DFT results

Task: estimate the r2SCAN+SOC result for a neutral vacant Cu site in hexagonal Y2AuCuSi2 (space group P-6m2) (24 atoms per supercell, pure elements as reference).
Answer: energy of formation 1.34 eV

Q: What does SCAN give for a neutral vacant O site in cubic Y3AlO (space group Pm-3m) (40 atoms per supercell, pure elements as reference) (remark: doubtful: it includes the strain energy of another functional's geometry)?
A: The energy of formation is 7.09 eV.